Calculated properties

trigonal AuIrRhZn3Zr3 in P3, neutral Rh on the Zr site (Rh_Zr), 27-atom supercell, referenced to the pure elements | GGA-PBEsol | defect formation energy 1.65 eV
iron metagermanate clinopyroxene (001), 10.0-Å-thick slab | r2SCAN meta-GGA | mean distance to the nearest neighbour 1.791 Å | distance between the film's outermost nuclei 9.013 Å | shortest distance between two atoms 1.710 Å
monoclinic Al4N8Sc3Y in Cm, neutral Sc vacancy (V_Sc) (site 2 of 3), 64-atom supercell | HSE06 hybrid DFT | computed widest gap near the Fermi level 2.096 eV | computed gap between filled and empty levels 0.000 eV
Zr4NbN5 in R-3m, neutral Zr vacancy (site 2 of 2), 30-atom cell | r2SCAN meta-GGA | density of states within about 0.4 eV of the Fermi level 0.310 states/eV per atom
Cs2AcLaS4 in P2/m, neutral Ac vacancy, 32-atom cell | RS-DDH | computed widest gap near the Fermi level 2.458 eV | computed gap between filled and empty levels 0.939 eV | net spin moment of the cell 3 μB | largest spin moment on one atom 0.354 μB
trigonal CoSn2Ta6 in P31m, Bi on the Sn site (Bi_Sn), 1 out of 6 | rev-vdW-DF2 | density of states within about 0.4 eV of the Fermi level 0.672 states/eV per atom
orthorhombic Au2Nb2Rh (001) in Immm, 14.3-Å-thick slab | HSE06 hybrid DFT | density of states within about 0.2 eV of the Fermi level 0.659 states/eV per atom
tetragonal Al3Sc12Zr in P4/mmm, neutral Al interstitial (Al_i), 32-atom supercell | rMS-RPBEl | density of states within about 0.4 eV of the Fermi level 1.166 states/eV per atom